Calculated properties

compound  space group  method  remark  E − E(P3121) [meV per atom]
high quartz (SiO₂)  -  BKS (force field)  -  11.43
Al1 N1 O4  P2₁, #4  r2SCAN  doubtful: it includes the strain energy of another functional's geometry  8.70